Computed values

According to r2SCAN, the neutral nitrogen vacancy (VN) in calcium nickel gold nitride Ca2NiAuN [P4/mmm, #123] (30 atoms/cell) has a density of states N(E) averaged over approximately EF ± 0.4 eV of 0.432 states/eV per atom, an electron spin polarization in an energy window around EF of -11.77 %, a total spin magnetic moment of the cell of 2.032 Bohr magnetons and a highest spin moment of any atom of 0.444 Bohr magnetons.